- germanium, C–H defect pair (C_Ge–H_i), at the measured lattice, charge 0, C3v symmetry: DFT-HSE06 H–C bond length at the defect (64-site supercell, single k-point) 1.107 Å
- boron nitride [F-43m], C–H defect pair (C_B–H_i), charge -2, C1 but nearly Cs symmetry: PBEsol at r²SCAN's lattice d(H–C) at the defect 1.050 Å
- zinc-blende silicon carbide, vacancy–H defect pair (V_Si–H_i), 3C polytype, charge -1, C3v symmetry: PBEsol at r²SCAN's lattice d(H–C) at the defect 1.112 Å